Simulation summary

Q: What does HSE06 give for MoMn₃N₄ (space group Pmn2₁, No. 31)?
A: The calculated smallest direct band-gap energy Eg,dir is 2.30 eV.

Q: What does HSE06 give for AlGaAg₂Te₄ (space group I-4, No. 82)?
A: The calculated E_gap is 1.59 eV.

Task: estimate the a learned potential, harmonic, on a structure that the potential relaxed and DFT didn't result for Bi2O3 (space group P3).
Answer: lowest Γ-point optical phonon frequency from a machine-learned potential (negative if imaginary) 37 cm-1, highest zone-centre mode wavenumber from an ML force field neglecting LO/TO splitting 583 cm-1, lowest phonon frequency at cell-doubling wavevectors from a machine-learning potential (negative if imaginary) 32 cm-1, largest imaginary phonon frequency from a machine-learning potential (given as negative, 0 if none) 0 cm-1, upper limit of the phonon spectrum predicted by an ML potential 649 cm-1 and first moment of the normalised phonon DOS from a machine-learned potential 255 cm-1

Task: estimate the r2SCAN result for Th₃P₂N₂ (space group R-3m, No. 166).
Answer: calculated density 8.61 g/cm3, energy above the convex hull of competing phases -83 meV atom⁻¹ and cohesive energy (E_coh) 6.74 eV atom⁻¹

Measurements on VFe2O4 (spinel, Fd-3m) find a saturation moment per atom of 0.109 μB (4.2 K).
Task: estimate the r2SCAN+U result for VFe₂O₄ (space group Imma, No. 74).
Answer: net magnetization 1.00 Bohr magnetons per atom

Task: estimate the r2SCAN result for Sn₂FeZr (space group Cmmm, No. 65) (remark: the magnetic order is undecided).
Answer: maximum local moment m_max 2.91 μ_B, saturation magnetization 0.39 T, Fermi-level spin polarization magnitude 22 % and energetic preference for ferromagnetism over the lowest-lying alternative ordering 0.0 meV per magnetic atom

When Ti2O3 (R-3c) is measured, the density is 4.6 g/cm³ (hexagonal, theoretical density).
Q: What does HSE06 give for corundum-type Ti₂O₃ (space group R-3c, No. 167)?
A: The calculated smallest direct band-gap energy Eg,dir is 1.85 eV, the calculated density is 4.53 g/cm3 and the energy above the convex hull of competing phases is 26 meV atom⁻¹.

Q: What does HSE06 give for WIr₂O₆ (space group P4₂/mnm, No. 136)?
A: The net magnetization is 0.00 Bohr magnetons per atom.